Calculations on a neutral Sr-on-Ba antisite defect in Ba$_2$SrUO$_6$ (space group R-3) (30-atom host supercell, chemical potentials taken from the elemental phases) with HSE (remark: doubtful: it includes the strain energy of another functional's geometry) yield a defect formation energy of 0.15 eV.
Calculations on a (110)-oriented surface of Ti$_3$ZnAl$_2$ (space group P4/mmm) (slab thickness = 7.9 Å) with GGA-PBEsol yield a work function of 4.02 eV.